DFT results

KPbRhO4 (space group Imma) / DFT (r2SCAN) / minimum Rh–O interatomic distance: 2.01 Å / minimum Pb–O interatomic distance: 2.30 Å / minimum K–O interatomic distance: 2.43 Å
Tl2PuTe3 (space group C2/m) / r²SCAN+rVV10 / minimum Pu–Te interatomic distance: 3.07 Å / minimum Tl–Te interatomic distance: 3.26 Å